{"compound": "rhombohedral Sn3NiLi2O8", "space_group": "R-3m", "method": "r2SCAN+U", "mean Bader effective charge QB of Li [e]": 0.91, "mean Bader effective charge QB of Ni [e]": 1.29, "mean Bader effective charge QB of Sn [e]": 2.51, "mean Bader effective charge QB of O [e]": -1.33}